DFT results

Within r2SCAN+rVV10, Y3ScSb2 (Ibam, no. 72) is found to have an electrons per atom (filled shells, Y 4d) of 2.2, a band centre from the Fermi level (filled shells, Y 4d) of -1.84 eV, an electrons per atom (filled shells, Sc 3d) of 1.9, a band centre from the Fermi level (filled shells, Sc 3d) of -1.24 eV, an electrons per atom (filled shells, Sb 5s) of 1.5 and a band centre from the Fermi level (filled shells, Sb 5s) of -9.93 eV.
K3Mo2O6F3 (P6_3/mmc, no. 194) was studied in r²SCAN, where its electrons per atom (filled shells, F 2p) equals 5.6 and its band centre from the valence band top (filled shells, F 2p) equals -3.36 eV.
PaPuGa6 (P-6m2, no. 187) was studied in r²SCAN, where its electrons per atom (filled shells, Pa 6d) equals 3.2, its band centre from the Fermi level (filled shells, Pa 6d) equals -2.81 eV, its electrons per atom (filled shells, Pa 5f) equals 1.6, its band centre from the Fermi level (filled shells, Pa 5f) equals -0.70 eV, its electrons per atom (filled shells, Pu 6d) equals 2.7 and its band centre from the Fermi level (filled shells, Pu 6d) equals -3.05 eV.
C8H11BF4N6O2 (P-1, no. 2) was studied in r2SCAN+rVV10, where its electrons per atom (filled shells, C 2p) equals 2.3, its band centre from the valence band top (filled shells, C 2p) equals -5.66 eV, its electrons per atom (filled shells, H 1s) equals 0.5, its band centre from the valence band top (filled shells, H 1s) equals -7.02 eV, its electrons per atom (filled shells, B 2p) equals 0.8 and its band centre from the valence band top (filled shells, B 2p) equals -6.54 eV.